Calculated properties

Calculations on the reaction Si-H* + AlMe2(OiPr) → Si-AlMe(OiPr)* + CH4 (ligand exchange on a hydrogen-ended surface) on silicon (100)-(2×1) surface, dimer dangling bonds each saturated by one H (1.18 nm² supercell) with rev-vdW-DF2//r²SCAN+rVV10 (remark: not checked against measurements) yield an adsorption energy prior to reaction, negative for binding of -0.50 eV, an energy of the separated products relative to the separated reactants of -0.82 eV, a pre-desorption reaction energy, from separated reactants to adsorbed products of -0.98 eV and an energy of desorption of the gaseous product of 0.16 eV. Calculations on the reaction O-Hf(NEtMe)3* + iPrOH → O-Hf(NEtMe)2(OiPr)* + HNEtMe (co-reactant's ligand exchange; following O-H* + Hf(NEtMe)4 → O-Hf(NEtMe)3* + HNEtMe; the grafted Hf is bonded to one O and one OH of the surface) on α-cristobalite SiO2(101) with 4.9 single silanols per nm² (1.63 nm² cell) with HSE06-D3(BJ)//r²SCAN+rVV10 (remark: not checked against measurements) yield an adsorption energy prior to reaction, negative for binding of -1.00 eV, an energy of the separated products relative to the separated reactants of -0.50 eV, a reaction energy at the most stable site found, from separated reactants to separated products of -0.84 eV, a pre-desorption reaction energy, from separated reactants to adsorbed products of -1.03 eV and an energy of desorption of the gaseous product of 0.53 eV. With rev-vdW-DF2//r²SCAN+rVV10, we obtain for the ligand transfer F* + AlCl(CH3)2 → CH3* + AlFCl(CH3), which hands CH3 to a top Hf atom (originally bonded to 5 F and 1 O) on a-HfO2 with 6.7 F/nm² (1.19 nm² supercell) (remark: not checked against measurements; one patch of a glass that a learned potential made; the surface is metastable, as it has a lower form) a pre-reaction adsorption energy, negative for a bound state of -1.63 eV, a ΔE (separated reactants → separated products) of 0.34 eV, an energy of the adsorbed product state with respect to the separated reactants of -1.03 eV and a ΔE_des of the gaseous product of 1.37 eV. With r²SCAN+rVV10, we obtain for the reaction N-SiH3* + N → N-SiH2* + NH (hydrogen abstraction by a radical; following N-H* + SiH3(NiPr2) → N-SiH3* + HNiPr2; the grafted Si is bonded to one NH of the surface) on β-Si3N4(0001) functionalized with 6.0 NH2 and 6.0 NH per square nanometer (cell area 1.50 nm²) (remark: not checked against measurements; no other adsorption site was searched) an adsorption energy prior to reaction (negative values indicate binding) of -0.12 eV. With RPBE//r²SCAN+rVV10, we obtain for the reaction Si2H6(g) → Si2H5* + H* (dissociative adsorption) at the two atoms of one dimer (bare Ge and bare Ge) on clean Ge-terminated Si(001)-(2×1) (three Ge layers) (2.36 nm² supercell) (remark: not checked against measurements) an adsorption energy prior to reaction, negative for binding of 0.23 eV and a ΔE_rxn from the separated reactants to the product of -0.64 eV. Calculations on the etch step *Ru + *OH + HCl(g) → *Ru-Cl + H2O(g) (HCl turning OH into H2O; once the site has reacted with 1 HCl) on Ru(0001), with a quarter layer of O in hcp hollows (2×2) (1.01 nm² supercell) with rev-vdW-DF2//r²SCAN+rVV10 (remark: not checked against measurements) yield a pre-reaction adsorption energy, negative for a bound state of -0.48 eV, a ΔE (separated reactants → separated products) of -1.34 eV, a reaction energy from the separated reactants to the separated products, at the best site found of -1.54 eV and an energy of the adsorbed product state with respect to the separated reactants of -1.60 eV. Calculations on the reaction H(g) + CH3* → CH2* + H2(g) (abstraction by a radical) at a surface C atom at a step's edge on otherwise H-passivated 4H-SiC(0001) surface with bilayer-high steps (with an H-terminated C neighbour, 2.62 nm² supercell) with ωB97M-V//r²SCAN+rVV10 (remark: not checked against measurements) yield an adsorption energy prior to reaction, negative for binding of 0.06 eV, an energy of the separated products relative to the separated reactants of -0.35 eV, a pre-desorption reaction energy, from separated reactants to adsorbed products of -0.38 eV and an energy of desorption of the gaseous product of 0.04 eV. With HSE06-D3(BJ)//r²SCAN+rVV10 with a ωB97M-V cluster correction, we obtain for the reaction SiHCl3(g) → SiHCl2* + Cl* (dissociative adsorption) at the two atoms of one dimer (bare Ge and bare Ge) on Ge(001)-(2×1):Cl surface, apart from the reacting sites (2.56 nm² supercell) (remark: not checked against measurements) an adsorption energy prior to reaction, negative for binding of -0.81 eV and a ΔE_rxn from the separated reactants to the product of -1.41 eV. Calculations on the reaction O-H* + SiMe3(OMe) → O-SiMe3* + MeOH (first ligand exchange) on hydroxylated alpha-Al2O3 (0001) surface with 15.3 bridging OH groups per square nanometre (1.37 nm² supercell) with ωB97M-V//r²SCAN+rVV10 (remark: not checked against measurements) yield an adsorption energy prior to reaction, negative for binding of -0.77 eV, an energy of the separated products relative to the separated reactants of 1.48 eV, a reaction energy at the most stable site found, from separated reactants to separated products of -0.13 eV, a pre-desorption reaction energy, from separated reactants to adsorbed products of 0.84 eV and an energy of desorption of the gaseous product of 0.65 eV. With ωB97M-V//r²SCAN+rVV10, we obtain for the ligand transfer F* + SiCl4 → Cl* + SiFCl3, which hands Cl to a top Ga atom (originally bonded to 3 F and 2 O) on fluorinated β-Ga2O3(010) with 11.6×10¹⁴ F/cm² (1.37 nm² supercell) (remark: not checked against measurements; the surface is metastable, as it has a lower form) a pre-reaction adsorption energy, negative for a bound state of -0.73 eV and an energy of the adsorbed product state with respect to the separated reactants of -0.87 eV.